## amorphous Si3N4 with 4.3 NH2 and 4.3 NH per nm², dimethylbis(methylcyclopentadienyl)hafnium adsorbed, 2.33 nm² cell
transition-state theory on rev-vdW-DF2//r²SCAN+rVV10 results
remark: not checked against measurements; one patch of a glass that a learned potential made; the slab has a lower form
activation energy of non-dissociative desorption at 250 °C (Arrhenius): 0.64 eV
decadic logarithm of the molecular desorption rate constant in s⁻¹ at 150 °C: 10.2
decadic logarithm of the molecular desorption rate constant in s⁻¹ at 250 °C: 11.7
decadic logarithm of the molecular desorption rate constant in s⁻¹ at 350 °C: 12.7

## methylated amorphous SiO2 with 2.8 × 10¹⁴ Si-CH3/cm² and 1.4 × 10¹⁴ OH/cm² (SiOCH model), acetone adsorbed, 1.45 nm² cell
transition-state theory on r²SCAN+rVV10 results
remark: not checked against measurements; one patch of a glass that a learned potential made; the slab may have a lower form
activation energy of non-dissociative desorption at 250 °C (Arrhenius): 0.72 eV
log10 of the prefactor of molecular desorption in s⁻¹ at 250 °C: 16.8
decadic logarithm of the molecular desorption rate constant in s⁻¹ at 150 °C: 8.2
decadic logarithm of the molecular desorption rate constant in s⁻¹ at 250 °C: 9.9
decadic logarithm of the molecular desorption rate constant in s⁻¹ at 350 °C: 11.0
decadic logarithm of the molecular desorption rate constant in s⁻¹ at 450 °C: 11.7

## amorphous HfO2 surface with an OH density of 6.7 nm⁻², butyl(dimethylamino)dimethylsilane adsorbed, 1.19 nm² cell
transition-state theory on rev-vdW-DF2//r²SCAN+rVV10 results
remark: not checked against measurements; crowded by its periodic images; one patch of a glass that a learned potential made
activation energy of non-dissociative desorption at 250 °C (Arrhenius): 0.97 eV
decadic logarithm of the molecular desorption rate constant in s⁻¹ at 150 °C: 8.9
decadic logarithm of the molecular desorption rate constant in s⁻¹ at 250 °C: 11.1
decadic logarithm of the molecular desorption rate constant in s⁻¹ at 350 °C: 12.6

## clean W(110), (cyclopentadienyl)tris(dimethylamido)hafnium adsorbed on a full inhibitor layer of HCOOH (bound by HCOOH → CHO2* + ½ H2; 7.4 per nm²), less one molecule per cell,, 1.48 nm² cell
transition-state theory on r²SCAN+rVV10 results
remark: not checked against measurements; with estimated vibrations
activation energy of non-dissociative desorption at 250 °C (Arrhenius): 0.93 eV
log10 of the prefactor of molecular desorption in s⁻¹ at 250 °C: 19.1
decadic logarithm of the molecular desorption rate constant in s⁻¹ at 150 °C: 8.0
decadic logarithm of the molecular desorption rate constant in s⁻¹ at 250 °C: 10.2
decadic logarithm of the molecular desorption rate constant in s⁻¹ at 350 °C: 11.6

## clean Ru(0001), TiCl4 adsorbed on a full inhibitor layer of acetic acid (bound by AcOH → C2H3O2* + ½ H2; 7.6 per nm²), less one molecule per cell,, 1.57 nm² cell
transition-state theory on optB88-vdW//r²SCAN+rVV10 results
remark: not checked against measurements; with estimated vibrations
activation energy of non-dissociative desorption at 250 °C (Arrhenius): 0.62 eV
decadic logarithm of the molecular desorption rate constant in s⁻¹ at 150 °C: 8.7
decadic logarithm of the molecular desorption rate constant in s⁻¹ at 250 °C: 10.2
decadic logarithm of the molecular desorption rate constant in s⁻¹ at 350 °C: 11.1

## clean Mo(110), MoCl5 adsorbed on a full inhibitor layer of isopropanol (bound by iPrOH → C3H7O* + ½ H2; 3.9 per nm²), less one molecule per cell,, 1.54 nm² cell
transition-state theory on optB88-vdW//r²SCAN+rVV10 results
remark: not checked against measurements; the inhibitors move aside, over an unknown barrier; with estimated vibrations
activation energy of non-dissociative desorption at 400 °C (Arrhenius): 4.78 eV
decadic logarithm of the molecular desorption rate constant in s⁻¹ at 250 °C: -28.1
decadic logarithm of the molecular desorption rate constant in s⁻¹ at 400 °C: -17.8
decadic logarithm of the molecular desorption rate constant in s⁻¹ at 550 °C: -11.2

## bare TiN(100) slab, bis(ethylcyclopentadienyl)ruthenium adsorbed on a full inhibitor layer of methanethiol (bound by MeSH → CH3S* + ½ H2; 6.2 per nm²), 1.78 nm² cell
transition-state theory on optB88-vdW//r²SCAN+rVV10 results
remark: not checked against measurements; with estimated vibrations
activation energy of non-dissociative desorption at 250 °C (Arrhenius): 0.80 eV
decadic logarithm of the molecular desorption rate constant in s⁻¹ at 150 °C: 8.7
decadic logarithm of the molecular desorption rate constant in s⁻¹ at 250 °C: 10.6
decadic logarithm of the molecular desorption rate constant in s⁻¹ at 350 °C: 11.8

## amorphous Al2O3 surface with an OH density of 7.2 nm⁻², tetrakis(dimethylamido)hafnium adsorbed on a full inhibitor layer of aniline (bound by aniline + OH* → C6H6N* + H2O; 4.5 per nm²), less one molecule per cell,, 1.11 nm² cell
transition-state theory on ωB97M-V//r²SCAN+rVV10 results
remark: not checked against measurements; one patch of a glass that a learned potential made; the slab has a lower form; with estimated vibrations
activation energy of non-dissociative desorption at 250 °C (Arrhenius): 0.73 eV
decadic logarithm of the molecular desorption rate constant in s⁻¹ at 150 °C: 10.4
decadic logarithm of the molecular desorption rate constant in s⁻¹ at 250 °C: 12.0